With rev-vdW-DF2, we obtain for the reaction iPr-dad* → 2 CH3CH(CH3)NCH* on Ni/Si-terminated NiSi(111) (iPr-dad: 1,4-diisopropyl-1,4-diazabutadiene) (remark: the barrier may be too low, as DFT didn't follow the whole path) a d_TS(C–C) of the breaking bond of 2.20 Å, an imaginary frequency of the transition state (magnitude, rigid slab) of 220 cm^-1, a Bader charge on the adsorbate in the transition state (net) of -2.27 e and a ZPVE correction to the forward barrier height of -0.06 eV.
With rev-vdW-DF2, we obtain for the reaction cyclo[CCHCHCHCHCH]* → CHCHCHCHCHC* on Ru/Si-terminated CsCl-type RuSi(110) a d_TS(C–C) of the breaking bond of 2.20 Å, an imaginary frequency of the transition state (magnitude, rigid slab) of 260 cm^-1, a Bader charge on the adsorbate in the transition state (net) of -1.16 e and a ZPVE correction to the forward barrier height of -0.08 eV.
With rev-vdW-DF2, we obtain for the reaction CCN* → CN* + C* on Al/Ir-terminated IrAl(110) (remark: the surface itself rearranges) a d_TS(C–C) of the breaking bond of 1.83 Å, an imaginary frequency of the transition state (magnitude, rigid slab) of 307 cm^-1, a Bader charge on the adsorbate in the transition state (net) of -1.22 e and a ZPVE correction to the forward barrier height of -0.06 eV.
Calculations on the surface reaction C4(star, ad) → CCC(ad) + C(ad) on the Al-terminated Al3Ti(110) slab (star-C4: three bare carbon atoms around a fourth) with rev-vdW-DF2 yield a d_TS(C–C) of the breaking bond of 2.05 Å, an imaginary frequency of the transition state (magnitude, rigid slab) of 514 cm^-1, a Bader charge on the adsorbate in the transition state (net) of -5.00 e and a ZPVE correction to the forward barrier height of -0.07 eV.
Calculations on the elementary step CHC* + * → CH* + C* on Co(0001) with rev-vdW-DF2 yield a d_TS(C–C) of the breaking bond of 1.91 Å, an imaginary frequency of the transition state (magnitude, rigid slab) of 471 cm^-1, a Bader charge on the adsorbate in the transition state (net) of -0.94 e and a ZPVE correction to the forward barrier height of -0.06 eV.
With rev-vdW-DF2, we obtain for cyclo[C(CC)CHCH(O)CHCH]* → CHCHCH(O)CHCCC* on Ru(10-11) a d_TS(C–C) of the breaking bond of 2.05 Å, an imaginary frequency of the transition state (magnitude, rigid slab) of 402 cm^-1, a Bader charge on the adsorbate in the transition state (net) of -1.69 e and a ZPVE correction to the forward barrier height of -0.11 eV.
Calculations on the elementary step CC(O)O* + * → CO2* + C* on Rh(211) with rev-vdW-DF2 yield a d_TS(C–C) of the breaking bond of 2.08 Å, an imaginary frequency of the transition state (magnitude, rigid slab) of 460 cm^-1, a Bader charge on the adsorbate in the transition state (net) of -0.75 e and a ZPVE correction to the forward barrier height of -0.07 eV.
Calculations on the CCCHCC* fragmentation step giving CHCC* + C2* on a θ-CuAl2(001) slab terminated by Al with rev-vdW-DF2 yield a d_TS(C–C) of the breaking bond of 2.37 Å, an imaginary frequency of the transition state (magnitude, rigid slab) of 144 cm^-1, a Bader charge on the adsorbate in the transition state (net) of -4.05 e and a ZPVE correction to the forward barrier height of -0.05 eV.
Calculations on the reaction CCCCC* → CCCC* + C* on Al/Ni-terminated NiAl(110) with rev-vdW-DF2 yield a d_TS(C–C) of the breaking bond of 2.02 Å, an imaginary frequency of the transition state (magnitude, rigid slab) of 358 cm^-1, a Bader charge on the adsorbate in the transition state (net) of -3.42 e and a ZPVE correction to the forward barrier height of -0.03 eV.
With rev-vdW-DF2, we obtain for the dissociation step *CCCHCHCHCC → *CHCHCC + *CHCC on the (110) facet of Mo a d_TS(C–C) of the breaking bond of 2.16 Å, an imaginary frequency of the transition state (magnitude, rigid slab) of 317 cm^-1, a Bader charge on the adsorbate in the transition state (net) of -2.99 e and a ZPVE correction to the forward barrier height of -0.12 eV.
Calculations on NCCN(a) → 2 CN(a) over Ir(211) with rev-vdW-DF2 yield a d_TS(C–C) of the breaking bond of 1.90 Å, an imaginary frequency of the transition state (magnitude, rigid slab) of 349 cm^-1, a Bader charge on the adsorbate in the transition state (net) of -0.85 e and a ZPVE correction to the forward barrier height of -0.08 eV.
Calculations on the elementary step CH3C(C)O* + * → CH3CO* + C* on Ni(111) with rev-vdW-DF2 yield a d_TS(C–C) of the breaking bond of 2.06 Å, an imaginary frequency of the transition state (magnitude, rigid slab) of 254 cm^-1, a Bader charge on the adsorbate in the transition state (net) of -0.69 e and a ZPVE correction to the forward barrier height of -0.06 eV.
Calculations on the reaction CCHCHCHC* → CHCHCHC* + C* on Si-terminated hexagonal MoSi2(10-11) with rev-vdW-DF2 (remark: the saddle has no imaginary mode on a rigid slab; the surface itself rearranges; the barrier may be too low, as DFT didn't follow the whole path) yield a d_TS(C–C) of the breaking bond of 2.56 Å, a Bader charge on the adsorbate in the transition state (net) of -4.42 e and a ZPVE correction to the forward barrier height of -0.11 eV.
Calculations on the elementary step CCHCHCHC* + * → CHCHC* + CHC* on Al-terminated Al3Ta(110) with rev-vdW-DF2 yield a d_TS(C–C) of the breaking bond of 2.33 Å, an imaginary frequency of the transition state (magnitude, rigid slab) of 229 cm^-1, a Bader charge on the adsorbate in the transition state (net) of -4.42 e and a ZPVE correction to the forward barrier height of -0.14 eV.
Calculations on the elementary step CHCHCHCHCH* + * → CHCHCH* + C2H2* on Si-terminated CoSi2(111) with rev-vdW-DF2 yield a d_TS(C–C) of the breaking bond of 2.08 Å, an imaginary frequency of the transition state (magnitude, rigid slab) of 261 cm^-1, a Bader charge on the adsorbate in the transition state (net) of -2.35 e and a ZPVE correction to the forward barrier height of -0.08 eV.
With rev-vdW-DF2, we obtain for the formation of CH3C(CH2)NH2* and C* from CH3C(C)(CH2)NH2* on the Mo/N-terminated (001) facet of β-phase Mo2N a d_TS(C–C) of the breaking bond of 2.09 Å, an imaginary frequency of the transition state (magnitude, rigid slab) of 335 cm^-1, a Bader charge on the adsorbate in the transition state (net) of -1.30 e and a ZPVE correction to the forward barrier height of -0.05 eV.
With rev-vdW-DF2, we obtain for the reaction C2* → 2 C* on Si-terminated NbSi2(10-12) (remark: the saddle has no imaginary mode on a rigid slab) a d_TS(C–C) of the breaking bond of 2.41 Å, a Bader charge on the adsorbate in the transition state (net) of -3.43 e and a ZPVE correction to the forward barrier height of -0.05 eV.
Calculations on the reaction CHC* → CH* + C* on Si-terminated ZrSi2(021) (axes c < a < b) with rev-vdW-DF2 yield a d_TS(C–C) of the breaking bond of 2.25 Å, an imaginary frequency of the transition state (magnitude, rigid slab) of 249 cm^-1, a Bader charge on the adsorbate in the transition state (net) of -3.11 e and a ZPVE correction to the forward barrier height of -0.08 eV.
With rev-vdW-DF2, we obtain for C2H5(ads) → CH3(ads) + CH2(ads) on mixed-terminated (N/Ti) TiN(100) a d_TS(C–C) of the breaking bond of 2.19 Å, an imaginary frequency of the transition state (magnitude, rigid slab) of 271 cm^-1, a Bader charge on the adsorbate in the transition state (net) of -0.02 e and a ZPVE correction to the forward barrier height of -0.05 eV.
With rev-vdW-DF2, we obtain for the elementary step CCCCC* + * → CCC* + C2* on Si-terminated NiSi2(111) (remark: the surface itself rearranges) a d_TS(C–C) of the breaking bond of 2.17 Å, an imaginary frequency of the transition state (magnitude, rigid slab) of 332 cm^-1, a Bader charge on the adsorbate in the transition state (net) of -4.18 e and a ZPVE correction to the forward barrier height of -0.04 eV.
Calculations on CH3C* → CH3* + C* on Al/Co-terminated CoAl(110) with rev-vdW-DF2 yield a d_TS(C–C) of the breaking bond of 2.06 Å, an imaginary frequency of the transition state (magnitude, rigid slab) of 414 cm^-1, a Bader charge on the adsorbate in the transition state (net) of -1.48 e and a ZPVE correction to the forward barrier height of -0.05 eV.
Calculations on the reaction CH2C* → CH2* + C* on Si-terminated HfSi(210) (axes b < c < a) with rev-vdW-DF2 yield a d_TS(C–C) of the breaking bond of 2.31 Å, an imaginary frequency of the transition state (magnitude, rigid slab) of 360 cm^-1, a Bader charge on the adsorbate in the transition state (net) of -2.60 e and a ZPVE correction to the forward barrier height of -0.09 eV.
Calculations on the reaction chain-C6* → 2 CCC* on Co/Si-terminated CoSi(100) (chain-C6: a chain of bare carbon atoms) with rev-vdW-DF2 (remark: the barrier may be far too high, as the path may not begin at the reactant's lowest pose) yield a d_TS(C–C) of the breaking bond of 2.12 Å, an imaginary frequency of the transition state (magnitude, rigid slab) of 459 cm^-1, a Bader charge on the adsorbate in the transition state (net) of -2.96 e and a ZPVE correction to the forward barrier height of -0.08 eV.
Calculations on the surface reaction CH2CH(a) → CH2(a) + CH(a) over Al-terminated TiAl(110) (γ phase) with rev-vdW-DF2 yield a d_TS(C–C) of the breaking bond of 2.13 Å, an imaginary frequency of the transition state (magnitude, rigid slab) of 447 cm^-1, a Bader charge on the adsorbate in the transition state (net) of -2.53 e and a ZPVE correction to the forward barrier height of -0.09 eV.